Task: estimate the r2SCAN result for La11V4O26 (space group P-1, no. 2).
Answer: V/N 16.0 Å^3/atom